First-principles data

Formula & Space group & System & Method & Remark & Result \\
\hline
cubic In$_2$O$_3$ & - & W$_\text{In}$-Vac$_\text{In}$, charge +1, spin 1/2, on the In site with 6 O at a mean 2.18 Å and the In site with 6 O at a mean 2.19 Å, about C1 symmetry, nucleus: In with 6 O at 2.07 to 2.30 Å, 2.3 Å from the atom with the most spin & DD-PBE0 on HSE06 geometries & this charge is never the stable one; the isotropic part lacks core polarization & ¹¹⁵In isotropic hyperfine constant -146 MHz; axial hyperfine parameter b for indium-115 (with A∥ = a + 2b) -1.89 MHz \\
tantalum nitride TaN & No. 187 & vacancy-mediated migration of iridium, occupying the Ta lattice site, associated with a missing Ta atom & RPBE on r²SCAN geometries & not checked against measurements; may not be converged with the cell's size & solute–vacancy binding energy (positive = attractive) 1.83 eV \\
vapor-phase ligand metathesis of VCl4 with BH3 giving VHCl3 and BH2Cl & - & - & PBE0-D3(BJ)//ωB97X-D3(BJ) & not checked against measurements & molar reaction enthalpy Δ$_r$H at T = 298 K 32.4 kJ mol⁻¹ \\
amorphous In-Ga-Zn-O (In:Ga:Zn = 2:1:1) & - & O atom (bonded to 1 In, 1 Ga and 2 Zn; 2.80 Å from the defect) at an O vacancy holding one H (charge -1; as H on metal; the missing O was bonded to 2 In and 1 Ga; nearest metals In at 2.0 Å, In at 2.1 Å, Ga at 2.1 Å, Zn at 2.7 Å and Zn at 3.2 Å) & r²SCAN & such values missed their lab check; a learned potential made the glass; it may ionize in a larger cell; metals trap two of the electrons, and in HSE06 such forms are almost never as stable as charge +1 & oxygen-17 quadrupolar coupling C_Q 1.53 MHz; electric-field-gradient (EFG) asymmetry η 0.40 \\
amorphous In-Zn-O with In:Zn = 5:1 & - & O atom (neighbours In at 2.06 Å (which has 5 O), Zn at 2.10 Å (4 O), Zn at 2.15 Å (5 O), In at 2.29 Å (5 O); 2.8 Å from the defect) at an O vacancy (charge +2; the missing O was bonded to 2 In and 1 Zn; nearest metals Zn at 2.3 Å, In at 2.5 Å, In at 2.9 Å, Zn at 3.2 Å and In at 3.2 Å), 1 eV broadening, energies calibrated against the measured ZnO peak & r²SCAN with half a core hole & not checked against measurements; a learned potential made the glass & X-ray absorption cross-section σ at O K-edge peak 1 of 4 1.22 Mb; O K-edge XAS peak cross-section (peak 2 of 4) 0.88 Mb; O K-edge absorption cross section at the 3rd of 4 peaks 0.63 Mb; O K-edge absorption cross section at the 4th of 4 peaks 0.53 Mb \\
α-cristobalite SiO2(101) with 4.9 single silanols per nm² & - & C atom (in C8H21N2Sn; bonded to 3 C and Sn) of the adsorbed product of the step O-H* + Sn(tBu)(NMe2)3 → O-Sn(tBu)(NMe2)2* + HNMe2, coverage 0.61 per nm² & r²SCAN ΔSCF on r²SCAN+rVV10 geometries & not checked against measurements; the product may have lower forms & core-level C 1s binding-energy shift (relative to C bonded to 3 C and Sn in gaseous Sn(tBu)(NMe2)3) 0.73 eV; initial-state part of the C 1s shift (relative to C bonded to 3 C and Sn in gaseous Sn(tBu)(NMe2)3) 1.34 eV; final-state (screening) part of the C 1s shift (relative to C bonded to 3 C and Sn in gaseous Sn(tBu)(NMe2)3) -0.61 eV \\
single Ru adatom at an A step (with a square microfacet), with Sb in every third site of its edge, of Ru(0001) & - & - & transition-state theory on r²SCAN+rVV10 with PBEsol's prefactor & this method missed its lab check on barriers; the adatom is metastable, as it's lower once it enters or rearranges the surface; the program warned about an electronic state; functionals disagree on its spin; the slab's magnetism may be an artefact; the added element's arrangement is assumed; the prefactor is assumed, and may be tenfold off & push-out rate per path for descending the step at 25 °C 140000 s⁻¹; push-out rate per path for descending the step at 100 °C 4.2e+06 s⁻¹; push-out rate per path for descending the step at 250 °C 2e+08 s⁻¹; push-out rate per path for descending the step at 400 °C 1.8e+09 s⁻¹ \\
SiH$_2$CH$_3$ on the mixed silicon/titanium-terminated Ti$_5$Si$_3$ (0001) surface & - & - & r²SCAN+rVV10//rev-vdW-DF2 & the same calculation in rev-vdW-DF2 missed its lab check; run without spin, with rev-vdW-DF2's change with spin added; the program warned about an electronic state & energy of formation from CH$_4$(g), SiH$_4$(g) and H$_2$(g) -2.06 eV \\
gaseous TeH(SH) & - & name: hydrido(sulfanyl)tellurium & binary-encounter-Bethe (BEB) theory on G0W0 levels//ωB97X-D3(BJ) & not checked against measurements & incident electron energy at maximum ionization cross section 54 eV \\
a-Ga$_2$O$_3$ & - & metal with the most spin at an O vacancy holding one H (charge 0; with one electron trapped on metals) & LAK on r²SCAN geometries & not checked against measurements; a learned potential made the glass; the isotropic part lacks core polarization; such forms are almost never the stable ones; some sites may ionize in a larger cell & isotropic ⁶⁹Ga hyperfine coupling (mean over the 8 sites where it's bonded to 4 O) 2761 MHz \\
ordered Hf$_{0.5}$Zr$_{0.5}$O$_2$ & No. 7 & C$_\text{O}$-La$_\text{Zr}$, polar orthorhombic phase, Hf and Zr in alternate (001) planes, charge 0, spin 1/2, on the O site with 1 Hf and 2 Zr at a mean 2.11 Å, about C1 symmetry, nucleus: C with 1 O at 1.44 Å, 1 Hf at 2.16 Å, 2 Zr at 2.18 to 2.88 Å and 1 La at 2.53 Å, part of the defect and with the most spin & HSE06 & - & A$_{iso}$(¹³C) 63.5 MHz; ¹³C anisotropic hyperfine parameter b (A∥ = a + 2b) 62.2 MHz; Voronoi spin population of the atom 0.685 electrons; PAW-sphere s spin population of the atom 0.020 electrons; integrated p spin density inside the atomic PAW sphere 0.336 electrons \\
the transition state of the gas-phase ligand exchange RhCl3 + Al(N(CH3)2)3 → Rh(N(CH3)2)Cl2 + Al(N(CH3)2)2Cl & - & singlet path, step 2 of 2 & ωB97X-D3(BJ) & spin-contaminated & absolute value of the imaginary frequency 294 cm-1; net charge of the first reactant fragment from Hirshfeld population analysis -0.28 e; unsigned net spin population on reactant 1's atoms 0.57 \\